With r2SCAN+rVV10, we obtain for a shorted MIM capacitor with a wurtzite Al0.67Sc0.33N(0001) dielectric and Mo(110) electrodes (8 cation planes thick, ordered alloy with zigzag chains of the rarer cation, bcc Mo strained to fit the film, abrupt single-domain model, with 2/3 N added for each outermost cation at its top interface, polarized away from the top interface, planes counted from the interface that the polarization points away from) (remark: not checked against measurements; an electrode reconstructed) a layer-resolved density of states at EF for cation layer 7 of 0.010 per eV per cation and a layer-resolved density of states at EF for cation layer 8 of 0.047 per eV per cation.

Calculations on a short-circuited Rh(001)/BaTiO3(001)/Rh(001) capacitor with a tetragonal P4mm film (16 cation planes thick, ending in TiO2 below and BaO above, fcc Rh strained to fit the film, abrupt single-domain model, polarized toward the top interface, planes counted from the interface that the polarization points away from) with r2SCAN+rVV10 (remark: not checked against measurements) yield a layer-resolved density of states at EF for cation layer 7 of 1.5e-05 per eV per cation, a layer-resolved density of states at EF for cation layer 8 of 2e-07 per eV per cation, a layer-resolved density of states at EF for cation layer 9 of 3.1e-06 per eV per cation, a layer-resolved density of states at EF for cation layer 10 of 6.6e-08 per eV per cation, a layer-resolved density of states at EF for cation layer 11 of 3.9e-05 per eV per cation and a layer-resolved density of states at EF for cation layer 12 of 2.5e-06 per eV per cation.

Calculations on a short-circuited CoSi2(111)/Al0.67Sc0.33N(0001)/CoSi2(111) capacitor with a wurtzite film and Si-terminated electrodes (8 cation planes thick, ordered alloy with zigzag chains of the rarer cation, fluorite-type CoSi2 strained to fit the film, abrupt single-domain model, polarized from bottom to top, with one N moved from the film's outermost layer into the electrode at the bottom interface, one per 83 Å², neutral cell, planes counted from the interface that the polarization points away from) with r2SCAN+rVV10 (remark: not checked against measurements; an electrode reconstructed) yield a layer-resolved density of states at EF for cation layer 7 of 0.0050 per eV per cation and a layer-resolved density of states at EF for cation layer 8 of 0.050 per eV per cation.

With r2SCAN+rVV10, we obtain for a Hf0.5Zr0.5O2(001) thin-film capacitor (polar Pca21 phase, LaO-terminated LaNiO3(001) electrodes, short-circuited) (8 cation planes thick, ordered alloy, cubic perovskite LaNiO3 strained to fit the film, abrupt single-domain model, polarization counted from cubic fluorite, planes counted from the interface that the polarization points away from) (remark: not checked against measurements; the electrode is strained by up to 6.2%; an electrode reconstructed) a layer-resolved density of states at EF for cation layer 7 of 4.4e-05 per eV per cation and a layer-resolved density of states at EF for cation layer 8 of 0.0016 per eV per cation.

With r2SCAN+rVV10, we obtain for the Zr(0001)/w-GaN(0001)/Zr(0001) junction in short circuit (8 cation planes thick, hcp Zr strained to fit the film, single domain, planes counted from the interface that the polarization points away from) (remark: not checked against measurements; an electrode reconstructed; an interface reacted) a layer-resolved density of states at EF for cation layer 7 of 0.043 per eV per cation and a layer-resolved density of states at EF for cation layer 8 of 0.16 per eV per cation.

Calculations on a shorted capacitor of wurtzite Al0.67Sc0.33N (0001) between SrO-ended SrNbO3(001) electrodes (8 cation planes thick, ordered alloy with zigzag chains of the rarer cation, cubic perovskite SrNbO3 strained to fit the film, abrupt single-domain model, planes counted from the interface that the polarization points away from) with r2SCAN+rVV10 (remark: not checked against measurements; an electrode reconstructed) yield a layer-resolved density of states at EF for cation layer 7 of 0.11 per eV per cation and a layer-resolved density of states at EF for cation layer 8 of 0.11 per eV per cation.

With r2SCAN+rVV10, we obtain for a ferroelectric Pca2_1 Hf0.5Zr0.5O2(001) film sandwiched between Mo(110) electrodes under short-circuit conditions (8 cation planes thick, ordered alloy, bcc Mo strained to fit the film, abrupt single-domain model, polarization counted from cubic fluorite, with 1 O added for each outermost cation at its top interface, polarized away from the top interface, planes counted from the interface that the polarization points away from) (remark: not checked against measurements) a layer-resolved density of states at EF for cation layer 7 of 0.0080 per eV per cation and a layer-resolved density of states at EF for cation layer 8 of 0.17 per eV per cation.

Calculations on a short-circuited Pt(001)/PbTiO3(001)/Pt(001) capacitor with a tetragonal P4mm film (13 cation planes thick, ending in TiO2, fcc Pt strained to fit the film, abrupt single-domain model, planes counted from the interface that the polarization points away from) with r2SCAN+rVV10 (remark: not checked against measurements) yield a layer-resolved density of states at EF for cation layer 7 of 6.1e-05 per eV per cation, a layer-resolved density of states at EF for cation layer 8 of 1.4e-05 per eV per cation, a layer-resolved density of states at EF for cation layer 9 of 0.00097 per eV per cation, a layer-resolved density of states at EF for cation layer 10 of 0.00073 per eV per cation, a layer-resolved density of states at EF for cation layer 11 of 0.024 per eV per cation and a layer-resolved density of states at EF for cation layer 12 of 0.045 per eV per cation.

With r2SCAN+rVV10, we obtain for FE PbTiO3 (tetragonal, P4mm, (001) orientation) between the Ni-terminated faces of two NiAl(001) electrodes shorted together (17 cation layers, TiO2-terminated, CsCl-type NiAl strained to match the film, abrupt interfaces, single domain, layers numbered from the interface the polarization points away from) (remark: not checked against measurements) a layer-resolved density of states at EF for cation layer 7 of 2.1e-05 per eV per cation, a layer-resolved density of states at EF for cation layer 8 of 7.3e-05 per eV per cation, a layer-resolved density of states at EF for cation layer 9 of 0.0018 per eV per cation, a layer-resolved density of states at EF for cation layer 10 of 0.00067 per eV per cation, a layer-resolved density of states at EF for cation layer 11 of 0.066 per eV per cation and a layer-resolved density of states at EF for cation layer 12 of 0.0027 per eV per cation.

With r2SCAN+rVV10, we obtain for a metal-ferroelectric-metal stack of (001)-oriented Pca2_1 Hf0.5Zr0.5O2 and Si-terminated MoSi2(001) at zero bias (8 cation planes thick, ordered alloy, tetragonal MoSi2 strained to fit the film, abrupt single-domain model, polarization counted from cubic fluorite, polarized from bottom to top, with one O vacancy in the outermost layer at the top interface, one per 53 Å², neutral cell, planes counted from the interface that the polarization points away from) (remark: not checked against measurements) a layer-resolved density of states at EF for cation layer 7 of 0.0064 per eV per cation and a layer-resolved density of states at EF for cation layer 8 of 0.064 per eV per cation.

Calculations on a shorted capacitor of tetragonal (P4mm) PbTiO3 (001) between TiN(001) electrodes (16 cation planes thick, ending in TiO2 below and PbO above, rock-salt TiN strained to fit the film, abrupt single-domain model, polarized away from the top interface, planes counted from the interface that the polarization points away from) with r2SCAN+rVV10 (remark: not checked against measurements; the electrode is strained by up to 8.1%) yield a layer-resolved density of states at EF for cation layer 7 of 0.0038 per eV per cation, a layer-resolved density of states at EF for cation layer 8 of 0.35 per eV per cation, a layer-resolved density of states at EF for cation layer 9 of 0.0047 per eV per cation, a layer-resolved density of states at EF for cation layer 10 of 0.46 per eV per cation, a layer-resolved density of states at EF for cation layer 11 of 0.0059 per eV per cation and a layer-resolved density of states at EF for cation layer 12 of 0.59 per eV per cation.

With r2SCAN+rVV10, we obtain for FE PbTiO3 (tetragonal, P4mm, (001) orientation) between the Co-terminated faces of two CoAl(001) electrodes shorted together (17 cation layers, PbO-terminated, CsCl-type CoAl strained to match the film, abrupt interfaces, single domain, layers numbered from the interface the polarization points away from) (remark: not checked against measurements) a layer-resolved density of states at EF for cation layer 7 of 4.5e-05 per eV per cation, a layer-resolved density of states at EF for cation layer 8 of 2.4e-05 per eV per cation, a layer-resolved density of states at EF for cation layer 9 of 2.4e-05 per eV per cation, a layer-resolved density of states at EF for cation layer 10 of 0.00034 per eV per cation, a layer-resolved density of states at EF for cation layer 11 of 0.00019 per eV per cation and a layer-resolved density of states at EF for cation layer 12 of 0.0082 per eV per cation.

Calculations on a slab of hexagonal wurtzite Al0.67Sc0.33N(0001) in contact on both sides with the Zr-terminated surface of short-circuited ZrB2(0001) electrodes (8 cation planes thick, ordered alloy with zigzag chains of the rarer cation, AlB2-type ZrB2 strained to fit the film, abrupt single-domain model, planes counted from the interface that the polarization points away from) with r2SCAN+rVV10 (remark: not checked against measurements) yield a layer-resolved density of states at EF for cation layer 7 of 0.0090 per eV per cation and a layer-resolved density of states at EF for cation layer 8 of 0.048 per eV per cation.

Calculations on a shorted capacitor of tetragonal (P4mm) KNbO3 (001) between TiC(001) electrodes (16 cation planes thick, ending in NbO2 below and KO above, rock-salt TiC strained to fit the film, abrupt single-domain model, polarized away from the top interface, planes counted from the interface that the polarization points away from) with r2SCAN+rVV10 (remark: not checked against measurements; the electrode is strained by up to 8.1%) yield a layer-resolved density of states at EF for cation layer 7 of 0.00044 per eV per cation, a layer-resolved density of states at EF for cation layer 8 of 0.046 per eV per cation, a layer-resolved density of states at EF for cation layer 9 of 0.0013 per eV per cation, a layer-resolved density of states at EF for cation layer 10 of 0.12 per eV per cation, a layer-resolved density of states at EF for cation layer 11 of 0.0027 per eV per cation and a layer-resolved density of states at EF for cation layer 12 of 0.22 per eV per cation.

With r2SCAN+rVV10, we obtain for a shorted capacitor of wurtzite GaN (0001) between Pd(111) electrodes (8 cation planes thick, fcc Pd strained to fit the film, abrupt single-domain model, planes counted from the interface that the polarization points away from) (remark: not checked against measurements) a layer-resolved density of states at EF for cation layer 7 of 0.017 per eV per cation and a layer-resolved density of states at EF for cation layer 8 of 0.033 per eV per cation.

With r2SCAN+rVV10, we obtain for a short-circuited metal-ferroelectric-metal capacitor with (001)-oriented Pca21 Hf0.5Zr0.5O2 and TiN(110) electrodes (8 cation planes thick, ordered alloy, rock-salt TiN strained to fit the film, abrupt single-domain model, polarization counted from cubic fluorite, planes counted from the interface that the polarization points away from) (remark: not checked against measurements) a layer-resolved density of states at EF for cation layer 7 of 0.010 per eV per cation and a layer-resolved density of states at EF for cation layer 8 of 0.15 per eV per cation.